Simulation summary

ordered TlSe0.5S0.5 (space group P4/mbm, No. 127) was studied in HSE06+D3, where its Heyd–Scuseria–Ernzerhof (HSE06) bulk modulus B equals 34 GPa, its shear modulus (HSE06) equals 17 GPa, its HSE06 Young's modulus equals 43 GPa, its Debye sound velocity v_D equals 1.57 km s⁻¹ and its lowest shear modulus over all planes and directions equals 12.6 GPa.
Within HSE06, Tl2SiF6 (space group Fm-3m) (remark: relaxed again to a volume 11% larger than its try's) is found to have a Heyd–Scuseria–Ernzerhof (HSE06) bulk modulus B of 19 GPa, a shear modulus (HSE06) of 5 GPa and a HSE06 Young's modulus of 14 GPa.
Within HSE06, CdBr2 (space group Pa-3, No. 205) is found to have a Heyd–Scuseria–Ernzerhof (HSE06) bulk modulus B of 44 GPa, a shear modulus (HSE06) of 12 GPa and a HSE06 Young's modulus of 33 GPa.
Within HSE06, Sc2RhIr11Sn2B2 (space group P4mm, No. 99) is found to have a Heyd–Scuseria–Ernzerhof (HSE06) bulk modulus B of 280 GPa, a shear modulus (HSE06) of 145 GPa and a HSE06 Young's modulus of 370 GPa.
Within HSE06+D3, MoF4 (space group P63/m, No. 176) is found to have a Heyd–Scuseria–Ernzerhof (HSE06) bulk modulus B of 24 GPa, a shear modulus (HSE06) of 17 GPa and a HSE06 Young's modulus of 41 GPa.
TlInSe2 (space group I4/mcm, No. 140) was studied in HSE06+D3, where its Heyd–Scuseria–Ernzerhof (HSE06) bulk modulus B equals 34 GPa, its shear modulus (HSE06) equals 19 GPa, its HSE06 Young's modulus equals 47 GPa, its Debye sound velocity v_D equals 1.76 km s⁻¹ and its lowest shear modulus over all planes and directions equals 15.1 GPa.
Y4InN5 (space group I4/m) was studied in HSE06, where its Heyd–Scuseria–Ernzerhof (HSE06) bulk modulus B equals 172 GPa, its shear modulus (HSE06) equals 113 GPa and its HSE06 Young's modulus equals 277 GPa.
CdMn2UO6 (space group R3, No. 146) was studied in HSE06, where its Heyd–Scuseria–Ernzerhof (HSE06) bulk modulus B equals 132 GPa, its shear modulus (HSE06) equals 35 GPa and its HSE06 Young's modulus equals 95 GPa.